Computed values

## tetragonal Ba3Hf2O7 (I4/mmm, tetragonal)
r2SCAN, under hydrostatic pressure results
hydrostatic bulk modulus: 134 GPa